NiMn<sub>3</sub>O<sub>8</sub> (R-3m, no. 166) by r2SCAN+U+rVV10 => valence band effective density of states N<sub>v</sub> at 300 K 1.4e+21 per cm³, energy separation to the next valence band of the same spin 0.15 eV, absolute VBM↑–VBM↓ separation 0.16 eV